Computed values

| compound | system | theory | remark | mixing energy relative to isostructural MoSe2 and MoTe2 sheets [meV per atom] |
|---|---|---|---|---|
| ordered MoTe0.25Se1.75 | two-dimensional (2D) nanosheet | PBE | doubtful: the cell and its end members may not have kept one structure | 4.371 |